Computed values

## SnHf3Se2Te6 in P3m1
rev-vdW-DF2 results
calculated bandgap: 0.00 eV

## Ni5Zn2Al3 in P4/mmm, +2% biaxial strain in the (100) plane
WC results
calculated bandgap: 0.00 eV

## TaW₃S₈ in P6̄m2
r2SCAN+D3(BJ) results
calculated bandgap: 0.00 eV

## InAl2PAs2 in I-4m2, at 0.5 GPa
GW (G0W0@PBEsol) results
calculated bandgap: 1.87 eV

## Na5PF2 in P4/mmm, at 12 GPa
PBE+D4 results
calculated bandgap: 0.00 eV

## L1₀-ordered AuAg, -1.5% uniaxial deformation along [100]
DFT (LDA) results
calculated bandgap: 0.00 eV

## ScGaAlN3 in P3m1
GW (G0W0@PBE) results
calculated bandgap: 2.59 eV

## Pb₄SnS₃Te₂ in I4mm
DFT-PBE results
calculated bandgap: 0.36 eV

## Sc5InN6 in C2/m
DFT (LDA) results
calculated bandgap: 0.26 eV

## FeCrSi₂ in P2₁, -1.5% uniaxial deformation along [100]
DFT-PBE results
calculated bandgap: 0.00 eV

## BaSr₂Ti₃O₉ in P4/mmm, (001) biaxial strain, ε = +0.8%
DFT (r2SCAN) results
calculated bandgap: 2.18 eV

## Mg₂GeSiO₆ in R3, (0001) biaxial strain, ε = +2%
SCAN results
calculated bandgap: 4.82 eV

## Pb5Hf4ZrO15 in Cmm2, +1% biaxial strain in the (001) plane
DFT-PBE results
calculated bandgap: 2.29 eV

## InMnO₃ in P6₃/mmc
DFT-PBE results
remark: not the ground state
calculated bandgap: 0.00 eV

## HgZn₂S₂Se in P3m1
DFT-PBEsol results
calculated bandgap: 0.00 eV

## InB₆Sb₇ in Fmm2
hybrid DFT (HSE06) results
calculated bandgap: 0.00 eV